Within ωB97M-V//ωB97X-D3(BJ), gaseous RuI(CO)2 (name: dicarbonyliodoruthenium) (remark: not checked against measurements; probably a little low, as the bonds to iodine come out too short) is found to have an EA_v of 2.42 eV and a first VDE of the corresponding monoanion of 2.84 eV. Within r2SCAN molecular dynamics, a primary knock-on oxygen atom in magnesia (#225) ([0.2 -0.44 1] recoil in a 184-atom cell at 0 K, 6-fold Mg coordination, launched 26° from the vector to a bonded neighbour, initial line of flight passing 0.8 Å from the Mg atom 4.6 Å ahead) is found to have a greatest distance of the primary recoil atom from its original site for an initial kinetic energy of 39.1 eV of 3.58 angstrom and a greatest distance of the primary recoil atom from its original site for an initial kinetic energy of 42.8 eV of 3.62 angstrom. Within ωB97M-V//ωB97X-D3(BJ), an intermediate of the gas-phase ligand exchange MoO2Br2 + Al(CH3)2Cl → MoO2BrCl + Al(CH3)2Br (singlet, with both the old and the new bonds) (remark: not checked against measurements) is found to have an enthalpy relative to the separated reactants at 298 K of -44.8 kJ/mol. Within r2SCAN-D4//ωB97X-D3(BJ), gaseous IBr (name: iodine monobromide) (remark: not checked against measurements) is found to have an IP_vert of 9.54 eV, an adiabatic IP of 9.55 eV and an adiabatic electron affinity (AEA) of 2.74 eV. Within r2SCAN-D4/SMD//B3LYP-D4, NH$_3$ attack on a SiF$_3$-OSiH$_3$ cluster representing SiO$_2$ with Si–O bond rupture in aqueous medium (1 M etchant, 3 more waters treated explicitly, associative channel) (remark: this method missed its lab check; no saddle was found, so a constrained structure stands in for it) is found to have a ΔG‡(TS1) vs. separated reactants (Si–O formation, 25 °C) of 30.5 kJ/mol. Within rev-vdW-DF2, the CH$_3$CHCH* → CH$_3$CCH* + H* step on the Si-terminated IrSi(011) slab (axes b < a < c) (remark: not checked against measurements) is found to have a reaction energy with each species adsorbed separately of 0.09 eV. the gas-phase EI fragmentation WOBr$_2$ + e⁻ → [WOBr]⁺ + Br + 2e⁻ was studied in B2GP-PLYP-D3(BJ)//ωB97X-D3(BJ) (remark: not checked against measurements; a ground state's spin is unsure), where its thermochemical onset at 0 K equals 12.41 eV. amidinate ligand loss from Al(CH$_3$CH(CH$_2$)CH$_3$)2(Me-amd)* to give Al(CH$_3$CH(CH$_2$)CH$_3$)2* and Me-amd* on Al/Co-terminated CoAl(110) (Me-amd: N,N'-dimethylacetamidinate) was studied in RPBE//rev-vdW-DF2 (remark: the program warned about an electronic state; the reactant is unbound in this method, so this means little), where its activation energy from the adsorbed reactant equals 0.10 eV. gaseous Y(SH)3 (name: tris(sulfanyl)yttrium) was studied in r2SCAN-D4//ωB97X-D3(BJ) (remark: not checked against measurements), where its IP_vert equals 8.96 eV, its adiabatic IP equals 8.52 eV, its EA_v equals 1.16 eV, its adiabatic electron affinity (AEA) equals 1.40 eV and its first VDE of the corresponding monoanion equals 1.73 eV. Within r2SCAN, an O atom (bonded to 1 In, 1 Ga and 2 Zn; 2.81 Å from the defect) at an O vacancy (charge +2; the missing O was bonded to 1 Ga and 3 Zn; nearest metals Ga at 2.1 Å, Zn at 2.2 Å, Zn at 2.3 Å, Zn at 2.7 Å and Zn at 3.2 Å) in amorphous mixed oxide of indium, gallium and zinc in the atomic proportions 2:1:2 (remark: such values missed their lab check; a learned potential made the glass; includes a lasting rearrangement of the glass) is found to have a C_Q (e²qQ/h) of ¹⁷O of -2.58 MHz and an asymmetry η$_Q$ of the quadrupole coupling tensor of 0.66. Within transition-state theory on HSE06-D3(BJ)//r2SCAN+rVV10, the reaction O-[C4H12NSi]* + MoOF4 → O-MoOF3* + [C4H12NSi]F at a full inhibitor layer of bis(dimethylamino)dimethylsilane (bound by SiMe2(NMe2)2 + H* → SiC4H12N* + C2H7N; 2.1 per nm²) on amorphous SiO$_2$ surface bearing 4.1 OH groups per nm² (A = 1.45 nm², P = 10 Pa) (remark: not checked against measurements; one patch of a glass that a learned potential made; the slab has a lower form; with estimated vibrations) is found to have a base-10 logarithm of the per-site net rate in s⁻¹ at 250 °C, assuming no competing reactions of -12.6, a base-10 logarithm of the per-site net rate in s⁻¹ at 400 °C, assuming no competing reactions of -10.0 and a base-10 logarithm of the per-site net rate in s⁻¹ at 550 °C, assuming no competing reactions of -8.3. Within r2SCAN molecular dynamics, one impact of a neutral 35 eV Ar atom on bare Mo(110) (incident along the normal, on a line that passes 0.87 Å from Mo at the top and 0.84 Å from Mo 2.1 Å below the top, slab at 0 K, depths below the host's highest atom, negative above it) (remark: one trajectory, not a mean) is found to have a kinetic energy of the substrate at t = 29.3 fs of 9.76 eV, a kinetic energy of the substrate at t = 38.1 fs of 13.44 eV, a kinetic energy of the substrate at t = 59.6 fs of 15.62 eV, a kinetic energy of the substrate at t = 69 fs of 13.06 eV, a kinetic energy of the substrate at t = 78.2 fs of 10.20 eV and a kinetic energy of the substrate at t = 96.6 fs of 10.39 eV. AlMe3 adsorbed on a free monolayer of h-BN (molecularly adsorbed at 0.74 per nm²) was studied in ωB97M-V//r2SCAN+rVV10 (remark: not checked against measurements; counts from the monomer, though the vapour can be largely dimers), where its ΔE$_{ads}$ (negative means binding) equals -0.68 eV. A Zn atom (with a share of the trapped electrons; neighbours O at 1.87 and 1.93 Å; nearest metal In at 2.57 Å; 2.35 Å from the defect) at an O vacancy (charge 0; the missing O was bonded to 1 In, 1 Ga and 2 Zn; nearest metals Zn at 2.1 Å, Ga at 2.2 Å, In at 2.3 Å, Zn at 2.4 Å and Zn at 3.0 Å) in amorphous InGaZnO4 of low density (4.75 g/cm³) was studied in LAK ΔSCF on r2SCAN geometries (remark: not checked against measurements; a learned potential made the glass), where its Zn 2p core-level binding energy shift relative to the Zn average in the defect-free film equals 0.00 eV. An O atom (bonded to 1 Ga and 3 Zn; 3.45 Å from the defect) at an O vacancy holding one H (charge -1; as H on metal; the missing O was bonded to 2 Ga and 2 Zn; nearest metals Ga at 1.1 Å, Ga at 1.7 Å, Zn at 2.5 Å, Ga at 3.2 Å and Zn at 3.4 Å) in non-crystalline Ga-Zn oxide of metal composition Ga:Zn = 2:1 was studied in r2SCAN (remark: not checked against measurements; a learned potential made the glass; metals trap two of the electrons, and in HSE06 such forms are almost never as stable as charge +1; includes a lasting rearrangement of the glass; without the cell's charged background, about 0.2 eV higher per unit of positive charge; with the core hole its sign may differ), where its initial-state O 1s core-level shift (CLS) from the mean O binding energy in the defect-free film equals -0.40 eV and its initial-state O 1s core-level binding energy shift relative to the same atom in the defect-free structure equals 0.33 eV. One H2 molecule in Si$_2$N$_2$O in the amorphous state (transition state, bottleneck of one cell, ring atoms: 5 Si, 3 N and 2 O, center to nearest atom of unperturbed glass: 1.5 Å, shortest contact: 1.89 Å for H–O) was studied in r2SCAN+rVV10 (remark: a learned potential made the glass), where its highest harmonic vibrational wavenumber of the guest in the rigid glass equals 4330 1/cm, its 2nd highest harmonic normal-mode frequency of the gas species with the glass network fixed equals 1210 1/cm, its 3rd highest harmonic frequency from the guest-only partial Hessian equals 960 1/cm, its 4th highest harmonic vibrational wavenumber of the guest in the rigid glass equals 770 1/cm and its 5th highest harmonic vibrational wavenumber of the guest in the rigid glass equals 510 1/cm.